Calculated properties

Q: What does DFT (LDA) give for CdZn3S4 in Amm2, No. 38 (biaxially strained by +1.6% in the (001) plane, cell otherwise fixed)?
A: The energy relative to the unstrained cell is 4.692 meV/atom and the mean in-plane stress, positive in tension is 2.545 GPa.

Q: What does DFT-r2SCAN give for SnSi7 in Amm2, No. 38 (+1.5% [001] uniaxial strain)?
A: The energy relative to the unstrained cell is 1.794 meV/atom and the uniaxial stress, positive in tension is 1.788 GPa.

Q: What does OFR2 give for GaAl3N4 in C2/m, No. 12 (-2% (001) biaxial strain)?
A: The energy relative to the unstrained cell is 12.88 meV/atom and the mean in-plane stress, positive in tension is -12.27 GPa.

Task: estimate the DFT-PBEsol result for Al6P3AsSb2 in P3m1, No. 156 (+0.5% [0001] uniaxial strain).
Answer: energy relative to the unstrained cell 0.217 meV/atom and uniaxial stress, positive in tension 0.642 GPa

Q: What does Stillinger-Weber (force field) give for HgZnCdSe3 in Cc (-2% uniaxial strain along [010])?
A: The energy relative to the unstrained cell is 2.138 meV/atom and the uniaxial stress, positive in tension is -1.329 GPa.

Task: estimate the DFT-PBEsol result for In3AlN4 in P-43m, No. 215 (+2% (001) biaxial strain).
Answer: energy relative to the unstrained cell 5.223 meV/atom and mean in-plane stress, positive in tension 3.045 GPa

Task: estimate the DFT-r2SCAN result for Y6WO12 in R-3, No. 148 (+2.4% [0001] uniaxial strain, lateral dimensions fixed).
Answer: energy relative to the unstrained cell 6.171 meV/atom and uniaxial stress, positive in tension 5.856 GPa

Q: What does rVV10 give for Sb4Se4BrCl3 in P3m1, No. 156 (-3.6% [1-100] uniaxial strain)?
A: The energy relative to the unstrained cell is 5.588 meV/atom and the uniaxial stress, positive in tension is -1.681 GPa.

Q: What does rev-vdW-DF2 give for SiP (silicon phosphide) in R3m, No. 160 (+1% [1-100] uniaxial strain)?
A: The energy relative to the unstrained cell is 1.008 meV/atom and the uniaxial stress, positive in tension is 1.586 GPa.

Q: What does rev-vdW-DF2 give for Cs3RbLi2P2 in Pm (-1.5% uniaxial strain along [100])?
A: The energy relative to the unstrained cell is 0.214 meV/atom and the uniaxial stress, positive in tension is -0.129 GPa.

Task: estimate the MACE-MPA-0 (machine-learned potential) result for SnSi5 in P3m1, No. 156 (biaxially strained by +3% in the (0001) plane, cell otherwise fixed).
Answer: energy relative to the unstrained cell 21.86 meV/atom and mean in-plane stress, positive in tension 4.846 GPa

Q: What does PET-MAD-S 1.6 (machine-learned potential) give for ScAlPAs in R3m (-0.5% biaxial strain in the (11-20) plane)?
A: The energy relative to the unstrained cell is 0.462 meV/atom and the mean in-plane stress, positive in tension is -0.589 GPa.

Task: estimate the DFT-r2SCAN result for Ca2SnTe3 in Immm (+1% uniaxial strain along [010]).
Answer: energy relative to the unstrained cell 0.968 meV/atom and uniaxial stress, positive in tension 0.929 GPa

Q: What does PET-OMat-S+D3(BJ) (machine-learned potential) give for Li2HfCl6 in R-3 (-1% uniaxial strain along [11-20])?
A: The energy relative to the unstrained cell is 0.312 meV/atom and the uniaxial stress, positive in tension is -0.458 GPa.

Q: What does PET-OMAD-S (machine-learned potential) give for InGaAl2N4 in R3m, No. 160 (biaxially strained by -3.6% in the (0001) plane, cell otherwise fixed)?
A: The energy relative to the unstrained cell is 43.09 meV/atom and the mean in-plane stress, positive in tension is -17.42 GPa.

Q: What does r2SCAN+D4 give for CdGa2O4 (cadmium gallate) in P-42m, No. 111 (+2.4% (001) biaxial strain)?
A: The energy relative to the unstrained cell is 7.261 meV/atom and the mean in-plane stress, positive in tension is 3.387 GPa.

Task: estimate the PET-OMAD-S (machine-learned potential) result for Cs2ZrCl6 in P-3m1 (+1.5% uniaxial strain along [1-100]).
Answer: energy relative to the unstrained cell 0.494 meV/atom and uniaxial stress, positive in tension 0.346 GPa

Task: estimate the mBEEF result for ZrGeO4 (zirconium germanate) in Cmmm, No. 65 (biaxially strained by -2.25% in the (010) plane, cell otherwise fixed).
Answer: energy relative to the unstrained cell 29.52 meV/atom and mean in-plane stress, positive in tension -16.71 GPa

Task: estimate the DFT (LDA) result for hexagonal lanthana in P-3m1, No. 164 (-0.75% [1-100] uniaxial strain).
Answer: energy relative to the unstrained cell 0.326 meV/atom and uniaxial stress, positive in tension -0.842 GPa

Task: estimate the mBEEF result for KAlSeTe in I212121 (+3.6% uniaxial strain along [010]).
Answer: energy relative to the unstrained cell 5.146 meV/atom and uniaxial stress, positive in tension 1.401 GPa

Task: estimate the DFT-PBEsol result for MgO (magnesia) (+1% [001] uniaxial strain).
Answer: energy relative to the unstrained cell 0.681 meV/atom and uniaxial stress, positive in tension 2.343 GPa

Task: estimate the MACE-MPA-0 (machine-learned potential) result for GaPbIO6 in P312, No. 149 (-0.5% (0001) biaxial strain).
Answer: energy relative to the unstrained cell 0.532 meV/atom and mean in-plane stress, positive in tension -1.182 GPa

Q: What does DFT-r2SCAN give for BeCu2SiS4 in I-42m, No. 121 (+1% (100) biaxial strain)?
A: The energy relative to the unstrained cell is 1.286 meV/atom and the mean in-plane stress, positive in tension is 1.227 GPa.

Q: What does DFT-r2SCAN give for Cu2SiS3 in Cmc2_1, No. 36 (-1% (001) biaxial strain)?
A: The energy relative to the unstrained cell is 1.994 meV/atom and the mean in-plane stress, positive in tension is -1.850 GPa.